r2SCAN with hybrid band edges predicts that the a-Sc2Sn2O7–4H-SiC interface (remark: a learned potential made the glass) has a hole tunneling barrier of 2.14 eV. r2SCAN meta-GGA predicts that Lu4Sr3O9 [R32] has an enthalpy of formation of -3.48 eV per atom.